Task: estimate the PBE result for orthorhombic InGa4As5 [Imm2] (ε_biax = +1% in the (001) plane).
Answer: unit cell dimension a 4.167 Å, lattice constant b 20.85 Å, unit cell dimension c 5.782 Å, crystal density 5.078 g/cc, ⟨d_NN⟩ 2.514 Å and shortest In nearest-neighbour distance 2.636 Å